Computed values

With DFT-r2SCAN, we obtain for Ca3RuO6 in R-3, #148 a total magnetic moment per atom of 0.20 μB per atom.
With r2SCAN+U, we obtain for NaDyTi2O6 in Pmn21, #31 a density ρ of 5.71 g/cm^3 and an E_compound − E_competing phases of 28 meV atom⁻¹.
Calculations on Sc4IrAl3 in Pmmm, #47 with DFT-r2SCAN yield a density ρ of 5.10 g/cm^3, an E_compound − E_competing phases of 41 meV atom⁻¹, an atomization energy per atom of 4.90 eV per atom and a N(E_F) of 0.28 per eV per atom.
Calculations on MgHgSn2P4 in I-4, #82 with DFT-r2SCAN yield a total magnetic moment per atom of 0.00 μB per atom.
With r2SCAN+U, we obtain for perovskite YVO3 in Pnma, #62 a compression modulus of 198 GPa.
Calculations on KLiCdO2 in C2/m, #12 with DFT-r2SCAN yield a cell volume per atom of 14.6 Å³/atom.
Measurements on CaFeSi2O6 (C2/c) find a density of 3.56 g/cm³ (hedenbergite, from specific gravity). With r2SCAN+U, we obtain for clinopyroxene CaFeSi2O6 a density ρ of 3.64 g/cm^3 and an E_compound − E_competing phases of -8 meV atom⁻¹.
With DFT-r2SCAN, we obtain for Pb4Zr3TiO12 in Pm a formation energy from the elements of -2.67 eV per atom.
With r2SCAN+rVV10, we obtain for Sr2NiCu in P63/mmc, #194 a cell volume per atom of 29.4 Å³/atom.
With DFT-r2SCAN, we obtain for trigonal dititanium carbide in R-3m, #166 a shear modulus μ of 69 GPa and a Young's modulus of elasticity of 179 GPa.
Calculations on Zr3MoN4 in Pm-3m with DFT-r2SCAN yield a cell volume per atom of 11.7 Å³/atom.
Calculations on Li2Nd3In4 in Amm2, #38 with DFT-r2SCAN yield a cell volume per atom of 26.4 Å³/atom.
With DFT-r2SCAN, we obtain for KIrS2 in R-3m a density ρ of 6.14 g/cm^3, an E_compound − E_competing phases of -48 meV atom⁻¹ and an atomization energy per atom of 4.35 eV per atom.
With DFT-r2SCAN, we obtain for NiIrO4 in Cmmm, #65 a cell volume per atom of 10.2 Å³/atom.
Calculations on the (010) facet of BeGeN2 in Pna21, #33 with r2SCAN+rVV10 yield a γ_surf of 2.37 J m⁻².
With DFT-r2SCAN, we obtain for ScFeP in Pnma, #62 a shear modulus μ of 94 GPa and a Young's modulus of elasticity of 227 GPa.
Calculations on Li2CeMnO4 in I-4m2, #119 with r2SCAN+U yield a formation energy from the elements of -2.61 eV per atom.
Calculations on β-La2WO6 in P212121, #19 with DFT-HSE06 yield a computed smallest direct band-gap energy E_g,dir of 4.81 eV.
Calculations on Nb3Co4B7 in Cmcm, #63 with r2SCAN+rVV10 (remark: the magnetic order is undecided) yield a largest local moment of 0.45 μB, a magnetization of 0.12 T, a magnitude of the spin polarisation of the Fermi-level density of states of 5 % and an E(lowest non-FM order) − E(FM) of 0.0 meV per magnetic atom.
With r2SCAN+U, we obtain for MnF6 in P-1, #2 a total magnetic moment per atom of 0.14 μB per atom.
With DFT-HSE06, we obtain for triclinic CaSi2O5 a computed smallest direct band-gap energy E_g,dir of 7.18 eV.
With PBEsol+DMFT at 600 K with a fixed double counting, paramagnetic, we obtain for LaNiSi2 in Cmcm, #63 a DMFT spectral gap in the paramagnetic state of 0.0 eV, a DMFT quasiparticle mass enhancement m*/m_b of 1.08, a coefficient of the T-linear electronic heat capacity per formula unit in DMFT of 4.7 mJ/(mol K²), a maximum root-mean-square z component of the instantaneous local moment in DMFT of 0.99 μB and a max. long-lived local moment m_z (DMFT, PM phase) of 0.00 μB.
With DFT-r2SCAN, we obtain for NaIrS2 in R-3m, #166 a shear modulus μ of 43 GPa and a Young's modulus of elasticity of 108 GPa.
Calculations on the (201) facet of Zn2Sn2AsP3 in C2, #5 with DFT-r2SCAN yield a γ_surf of 0.84 J m⁻².
With DFT-r2SCAN, we obtain for C6H12PN3 in R3m a total magnetic moment per atom of 0.00 μB per atom.
With DFT-r2SCAN, we obtain for alpha-quartz GeO2 in P3121 a total magnetic moment per atom of 0.00 μB per atom.
With DFT-r2SCAN, we obtain for the (102) facet of Ag4Bi2O5 in Pnna, #52 a γ_surf of 0.42 J m⁻².
Calculations on the (103) facet of Cd2OTe in I-42d, #122 with r2SCAN+rVV10 yield a γ_surf of 0.60 J m⁻².
With r2SCAN+DMFT at 600 K with a fixed double counting, paramagnetic, we obtain for MnFeB3 in Cmcm, #63 a DMFT spectral gap in the paramagnetic state of 0.0 eV and an instantaneous on-site magnetic moment m_inst (DMFT) of 2.22 μB.
Calculations on BaSiTeO6 in P312 with r2SCAN+rVV10, harmonic yield a r2SCAN wavenumber of the lowest Γ-point optical phonon (negative when imaginary) of 98 cm^-1, a frequency of the top phonon branch at Γ at the r2SCAN level, ignoring LO-TO splitting of 751 cm^-1, a lowest wavenumber of the cell-doubling phonons calculated with r2SCAN (negative if imaginary) of 58 cm^-1, a frequency of the most unstable phonon mode from r2SCAN (negative, or 0 if all modes are stable) of 0 cm^-1, an upper limit of the r2SCAN phonon spectrum of 820 cm^-1 and a first moment of the normalized r2SCAN phonon density of states of 428 cm^-1.
With DFT-r2SCAN, we obtain for Mg4Rh3Au in I4/mmm a computed VBM–CBM gap of 0.00 eV.
With r2SCAN+rVV10, we obtain for Na2LiP3O9·4H2O in P-1, #2 a formation energy from the elements of -1.84 eV per atom.